Crystal; Space group; System; Theory; Remark; Result
Al2 Li1 O8 V3; R-3m, #166; -; DFT (r2SCAN); -; "density 4.19 g/cm³; energy above competing phases 25 meV/atom; cohesive energy 6.10 eV/atom"
Lu2 Ra1 Se4; Pnma, #62; -; hybrid DFT (HSE06); -; "computed least direct gap 2.24 eV; computed band gap with spin-orbit coupling 2.09 eV"
Hf1 Nb3 Se2; C2/m, #12; -; r2SCAN+rVV10; -; energy of formation -0.74 eV/atom
K2TlBiSe3; P213; (201) surface; r2SCAN+rVV10; -; surface energy 0.38 J/m2
As2 Cd3 In3 P1 Se3; Cm, #8; -; DFT (r2SCAN); -; volume 28.2 Å³/atom
Be2 Mg1 Te3; Cc, #9; -; hybrid DFT (HSE06); -; computed least direct gap 3.43 eV
ordered Cs0.5Rb0.5SnI2Br; P21, #4; -; r2SCAN+rVV10; -; volume 42.1 Å³/atom
Mo1 S3 Se11 V6; R3, #146; (0001) surface plane; r2SCAN+rVV10; -; surface energy 0.19 J/m2
Mg1 O3 Ti2; R-3m, #166; (01-12) surface plane; DFT (r2SCAN); -; surface energy 1.69 J/m2
Ba3 H1 Nb8 O13; Cmmm, #65; double counting: following, kelvin: 600; r2SCAN+DMFT at 600 K, paramagnetic; -; "paramagnet's gap by DMFT 0.0 eV; mass enhancement by DMFT 1.12; electronic heat capacity coefficient γ by DMFT, per formula unit 11.5 mJ/(mol K²); paramagnet's largest lasting local moment along one axis by DMFT 0.10 μB; largest instantaneous local moment along one axis by DMFT 1.52 μB"
NaSnSbO3; P213; -; DFT (r2SCAN); -; "density 4.31 g/cm³; cohesive energy 3.97 eV/atom"
In1 Nb8 Se7 Ta8; P4mm, #99; -; r2SCAN+rVV10; -; "shear modulus 61 GPa; Young's modulus 154 GPa"
Ca2 Mg2 O12 Si3 Zr1; I41/acd, #142; -; DFT (r2SCAN); -; "density 3.87 g/cm³; energy above competing phases 27 meV/atom; cohesive energy 6.33 eV/atom"
Cu2 Hf1 Ni3; R3m, #160; (10-17) surface plane, no spin; DFT (r2SCAN); -; surface energy 2.36 J/m2
Ba6 O2 Sn1 Zn1; Pmma, #51; -; DFT (PBEsol); -; volume 30.9 Å³/atom
Ga2 Mg1 Rh3; P-3m1, #164; -; DFT (r2SCAN); -; "density 9.52 g/cm³; energy above competing phases -14 meV/atom; cohesive energy 4.73 eV/atom; states at Fermi level 0.21 per eV per atom"
ordered AgCuMg0.5Cd0.5SiTe4; P1, #1; -; DD-r2SCANH with spin-orbit coupling; -; excess of the least direct gap over the band gap by DD-r2SCANH 0.03 eV
Hg1 Mo4 Pd1; Pmma, #51; -; DFT (r2SCAN); -; net moment 0.00 μB/atom
TiCo2Ni; P4/mmm; (111) surface; DFT (r2SCAN); -; work function 4.72 eV
Bi2B3Br3; I4/mcm; (001) surface; r2SCAN+rVV10; -; surface energy 0.18 J/m2
Ca1 Mn1 Na1 O12 P3 V2; C2/c, #15; -; r2SCANh; -; energy of formation -2.67 eV/atom
Er1 Sn1 Te1; P4/nmm, #129; -; DFT (r2SCAN); 4f moments left out; net moment 0.00 μB/atom
As2 Pd2 Sr1; P4/mmm, #123; -; DFT (r2SCAN); -; volume 20.2 Å³/atom
F6 H4 O20 Th5 Y10; C2/m, #12; Ca_Y; the study of a defect (r2SCAN, against HSE06's band edges); -; dopant's formation energy in mid-gap 1.72 eV